LaPd4Se2 (P42/mnm), Te substituting for Se, 1 in 8 by HSE => ΔE_sub -0.07 eV